Computed values

clean Ru(0001), reaction [C2H3O2]* + Ru(acac)2(CO)2 → [C2H3O2]Ru(acac)2(CO)* + CO (Ru(acac)2(CO)2 = bis(acetylacetonato)dicarbonylruthenium) at a full inhibitor layer of acetic acid (bound by AcOH → C2H3O2* + ½ H2; 7.6 per nm²), less one molecule per cell,, supercell area 1.57 nm², p_gas = 10 Pa by transition-state theory on optB88-vdW//r2SCAN+rVV10 (remark: not checked against measurements; an unconfirmed saddle; the top may be a constrained point on the way into the layer; with estimated vibrations) -> Arrhenius activation energy referenced to the adsorbed state at 250 °C 2.74 eV, lg(k/s⁻¹) for the reaction starting from the adsorbed state, 250 °C -15.0, log kb (base 10, backward reaction, s⁻¹) at 250 °C 3.0, decadic logarithm of the reaction probability per incident molecule at 250 °C -24.2
HfO2 (amorphous, bare surface), reaction Ru(tmm)(CO)3 → Ru(tmm)(CO)2* + CO (Ru(tmm)(CO)3 = tricarbonyl(trimethylenemethane)ruthenium) at a full inhibitor layer of (dimethylamino)trimethylsilane (bound by SiMe3(NMe2) → SiC3H9* + C2H6N*; 0.8 per nm²), supercell area 1.19 nm², p_gas = 10 Pa by transition-state theory on ωB97M-V//r2SCAN+rVV10 (remark: not checked against measurements; one patch of a glass that a learned potential made; with estimated vibrations) -> Arrhenius activation energy referenced to the adsorbed state at 250 °C 1.63 eV, lg(k/s⁻¹) for the reaction starting from the adsorbed state, 250 °C -2.6, log kb (base 10, backward reaction, s⁻¹) at 250 °C 6.6, decadic logarithm of the reaction probability per incident molecule at 250 °C -10.8
clean Cu(111), reaction TiBr4 → TiBr3* + Br* at a full inhibitor layer of butanethiol (bound by BuSH → C4H9S* + ½ H2; 6.1 per nm²), supercell area 1.48 nm², p_gas = 10 Pa by transition-state theory on r2SCAN+rVV10 (remark: not checked against measurements; an inhibitor lifts off the surface, over an unknown barrier; from a constrained structure, not a true saddle; includes a rearrangement of the surface; the inhibitors move aside, over an unknown barrier; the top may be a constrained point on the way into the layer; with estimated vibrations) -> Arrhenius activation energy referenced to the adsorbed state at 400 °C 1.96 eV, log10 of the pre-exponential factor for the reaction from the adsorbed state in s⁻¹ at 400 °C 12.2, lg(k/s⁻¹) for the reaction starting from the adsorbed state, 400 °C -2.5, decadic logarithm of the reaction probability per incident molecule at 400 °C -16.1
amorphous SiO2 with 4.1×10¹⁴ OH/cm², reaction O-H* + MoCl5 → O-MoCl4* + HCl at a full inhibitor layer of (dimethylamino)dimethyl(octyl)silane (bound by SiMe2(nOct)(NMe2) + H* → SiC10H23* + C2H7N; 2.8 per nm²), less one molecule per cell,, supercell area 1.45 nm², p_gas = 10 Pa by transition-state theory on optB88-vdW//r2SCAN+rVV10 (remark: not checked against measurements; one patch of a glass that a learned potential made; the reference layer relaxed to a lower form; the slab has a lower form; with estimated vibrations) -> Arrhenius activation energy referenced to the adsorbed state at 400 °C 0.64 eV, lg(k/s⁻¹) for the reaction starting from the adsorbed state, 400 °C 5.8, log kb (base 10, backward reaction, s⁻¹) at 400 °C 9.8, decadic logarithm of the reaction probability per incident molecule at 400 °C -5.1
bare W(110), reaction ZrCp(NMe2)3 → C11H22N3Zr* + H* (by C-H scission; ZrCp(NMe2)3 = (cyclopentadienyl)tris(dimethylamido)zirconium) at a full inhibitor layer of (dimethylamino)trimethylsilane (bound by SiMe3(NMe2) → SiC5H14N* + ½ H2; 2.0 per nm²), 1.48 nm² cell, gas at 10 Pa by transition-state theory on optB88-vdW//r2SCAN+rVV10 (remark: not checked against measurements; with estimated vibrations) -> Arrhenius activation energy referenced to the adsorbed state at 250 °C 1.50 eV, lg(k/s⁻¹) for the reaction starting from the adsorbed state, 250 °C -6.5, decadic logarithm of the reaction probability per incident molecule at 250 °C -17.0
bare C54-TiSi2(001) slab, reaction MoCl5 → MoCl4* + Cl* at a full inhibitor layer of bis(dimethylamino)dimethylsilane (bound by SiMe2(NMe2)2 → SiC4H12N* + C2H6N*; 1.3 per nm²), less one molecule per cell,, supercell area 1.57 nm², p_gas = 10 Pa by transition-state theory on rev-vdW-DF2//r2SCAN+rVV10 (remark: not checked against measurements; its electronic state is in doubt; the slab has a lower form; with estimated vibrations) -> Arrhenius activation energy referenced to the adsorbed state at 400 °C 0.16 eV, lg(k/s⁻¹) for the reaction starting from the adsorbed state, 400 °C 12.0, log kb (base 10, backward reaction, s⁻¹) at 400 °C 9.2, log10 of the forward rate per site in s⁻¹ at 400 °C, ignoring the reverse reaction 4.1
NH/TiN(111) (1 ML, adsorbed at the next-layer N sites), reaction N-H* + Hf(NEtMe)4 → N-Hf(NEtMe)3* + HNEtMe (Hf(NEtMe)4 = tetrakis(ethylmethylamido)hafnium), supercell area 1.47 nm², p_gas = 10 Pa by transition-state theory on optB88-vdW//r2SCAN+rVV10 (remark: r2SCAN+rVV10 missed its lab check on sticking probabilities; from a constrained structure, not a true saddle; with estimated vibrations) -> Arrhenius activation energy referenced to the adsorbed state at 250 °C 1.15 eV, lg(k/s⁻¹) for the reaction starting from the adsorbed state, 250 °C -2.4, decadic logarithm of the reaction probability per incident molecule at 250 °C -11.9
amorphous Si3N4 with 4.3 NH2 and 4.3 NH per nm², reaction N-H* + Ni(dmap)2 → N-Ni(dmap)* + Hdmap (Ni(dmap)2 = bis(1-dimethylamino-2-propoxo)nickel), 2.33 nm² cell, gas at 10 Pa by transition-state theory on ωB97M-V//r2SCAN+rVV10 (remark: r2SCAN+rVV10 missed its lab check on sticking probabilities; a lower, reacted state exists; a structure isn't fully relaxed; its edge-sharing tetrahedra may be unusually reactive; its electronic state is in doubt; one patch of a glass that a learned potential made; the slab has a lower form) -> Arrhenius activation energy referenced to the adsorbed state at 250 °C 1.06 eV, lg(k/s⁻¹) for the reaction starting from the adsorbed state, 250 °C 3.4, log kb (base 10, backward reaction, s⁻¹) at 250 °C 13.0, decadic logarithm of the reaction probability per incident molecule at 250 °C -4.4
Mo(110) with a (2×1) overlayer of 0.5 ML O in threefold hollow sites, reaction [C4H9S]* + HfCl4 → Cl* + [C4H9S]HfCl3* at a full inhibitor layer of butanethiol (bound by BuSH → C4H9S* + ½ H2; 5.0 per nm²), less one molecule per cell,, supercell area 1.82 nm², p_gas = 10 Pa by transition-state theory on rev-vdW-DF2//r2SCAN+rVV10 (remark: not checked against measurements; from a constrained structure, not a true saddle; the reference layer relaxed to a lower form; the top may be a constrained point on the way into the layer; with estimated vibrations) -> Arrhenius activation energy referenced to the adsorbed state at 250 °C 0.40 eV, lg(k/s⁻¹) for the reaction starting from the adsorbed state, 250 °C 8.2, log kb (base 10, backward reaction, s⁻¹) at 250 °C 0.9, log10 of the forward rate per site in s⁻¹ at 250 °C, ignoring the reverse reaction -1.5
Si0.5Ge0.5(100)-(2×1):H (1 H per dimer atom), reaction Ge-H* + Si3H8 → Ge-SiH(SiH3)2* + H2, supercell area 1.22 nm², p_gas = 10 Pa by transition-state theory on optB88-vdW//r2SCAN+rVV10 (remark: r2SCAN+rVV10 missed its lab check on sticking probabilities; one random arrangement of the alloy) -> Arrhenius activation energy referenced to the adsorbed state at 250 °C 1.68 eV, lg(k/s⁻¹) for the reaction starting from the adsorbed state, 250 °C -3.6, log kb (base 10, backward reaction, s⁻¹) at 250 °C -8.9, decadic logarithm of the reaction probability per incident molecule at 250 °C -15.8
amorphous Al2O3 with 7.2×10¹⁴ OH/cm², reaction O-H* + InMe3 → O-InMe2* + CH4 (InMe3 = trimethylindium) at a full inhibitor layer of aniline (bound by aniline + OH* → C6H6N* + H2O; 4.5 per nm²), supercell area 1.11 nm², p_gas = 10 Pa by transition-state theory on ωB97M-V//r2SCAN+rVV10 (remark: not checked against measurements; one patch of a glass that a learned potential made; the slab has a lower form; with estimated vibrations) -> Arrhenius activation energy referenced to the adsorbed state at 250 °C 1.30 eV, lg(k/s⁻¹) for the reaction starting from the adsorbed state, 250 °C -3.5, log kb (base 10, backward reaction, s⁻¹) at 250 °C 1.7, decadic logarithm of the reaction probability per incident molecule at 250 °C -15.6
disordered RuO2 on Ru(0001) with an OH density of 3.8 nm⁻² (ruthenium native-oxide model), reaction O-H* + Ru(EtCp)2 → O-Ru(EtCp)* + EtCpH (Ru(EtCp)2 = bis(ethylcyclopentadienyl)ruthenium) at a full inhibitor layer of acetic acid (bound by AcOH + OH* → C2H3O2* + H2O; 3.8 per nm²), less one molecule per cell,, supercell area 1.57 nm², p_gas = 10 Pa by transition-state theory on r2SCAN+rVV10 (remark: not checked against measurements; one patch of a glass that a learned potential made; the reference layer relaxed to a lower form; with estimated vibrations) -> Arrhenius activation energy referenced to the adsorbed state at 250 °C 2.01 eV, log10 of the pre-exponential factor for the reaction from the adsorbed state in s⁻¹ at 250 °C 12.6, lg(k/s⁻¹) for the reaction starting from the adsorbed state, 250 °C -6.7, log kb (base 10, backward reaction, s⁻¹) at 250 °C 3.7, activation energy from the local Arrhenius slope for gaseous product desorption at 250 °C 1.00 eV, log10 of the prefactor of desorption of the gaseous product in s⁻¹ at 250 °C 19.0
4H-SiC(0001), with one OH on each top Si atom, reaction O-H* + Ru(PhEt)(Et-chd) → O-Ru(PhEt)(Et-chd·H)* (Ru(PhEt)(Et-chd) = (1-ethyl-1,4-cyclohexadiene)(ethylbenzene)ruthenium), 0.98 nm² cell, gas at 10 Pa by transition-state theory on optB88-vdW//r2SCAN+rVV10 (remark: r2SCAN+rVV10 missed its lab check on sticking probabilities; a lower path may exist; crowded by its periodic images; on the hexagonally stacked one of this polytype's two terraces) -> Arrhenius activation energy referenced to the adsorbed state at 250 °C 1.79 eV, lg(k/s⁻¹) for the reaction starting from the adsorbed state, 250 °C -4.4, log kb (base 10, backward reaction, s⁻¹) at 250 °C 8.5, log10 of the forward rate per site in s⁻¹ at 250 °C, ignoring the reverse reaction -8.4
NH2- and H-passivated Si(100)-(2×1) with one of each on every dimer and the NH2 groups lined up on a single side of the row, reaction [C4H9S]* + HfCl4 → Cl* + [C4H9S]HfCl3 at a full inhibitor layer of butanethiol (bound by BuSH + NH2* → C4H9S* + NH3; 3.4 per nm²), supercell area 1.18 nm², p_gas = 10 Pa by transition-state theory on rev-vdW-DF2//r2SCAN+rVV10 (remark: not checked against measurements; an unconfirmed saddle; with estimated vibrations) -> Arrhenius activation energy referenced to the adsorbed state at 250 °C 1.34 eV, lg(k/s⁻¹) for the reaction starting from the adsorbed state, 250 °C 0.2, log kb (base 10, backward reaction, s⁻¹) at 250 °C 7.4, decadic logarithm of the reaction probability per incident molecule at 250 °C -10.0
clean Co(0001), reaction C4H10O3P* + H2O → BuPO3H2 + OH* at a full inhibitor layer of butylphosphonic acid (bound by BuPO3H2 → PC4H10O3* + ½ H2; 5.4 per nm²), supercell area 1.47 nm², p_gas = 10 Pa by transition-state theory on optB88-vdW//r2SCAN+rVV10 (remark: r2SCAN+rVV10 missed its lab check on layers' densities and losses; a lower path may exist; a structure isn't fully relaxed) -> Arrhenius activation energy referenced to the adsorbed state at 250 °C 0.87 eV, lg(k/s⁻¹) for the reaction starting from the adsorbed state, 250 °C 4.7, log kb (base 10, backward reaction, s⁻¹) at 250 °C 9.1, decadic logarithm of the reaction probability per incident molecule at 250 °C -13.3
clean Pt(111), reaction MoCl5 → MoCl4* + Cl* at a full inhibitor layer of butanethiol (bound by BuSH → C4H9S* + ½ H2; 5.4 per nm²), less one molecule per cell,, supercell area 1.67 nm², p_gas = 10 Pa by transition-state theory on rev-vdW-DF2//r2SCAN+rVV10 (remark: not checked against measurements; from a constrained structure, not a true saddle; the inhibitors move aside, over an unknown barrier; with estimated vibrations) -> Arrhenius activation energy referenced to the adsorbed state at 400 °C 0.77 eV, lg(k/s⁻¹) for the reaction starting from the adsorbed state, 400 °C 7.4, log kb (base 10, backward reaction, s⁻¹) at 400 °C 6.3, log10 of the forward rate per site in s⁻¹ at 400 °C, ignoring the reverse reaction 2.1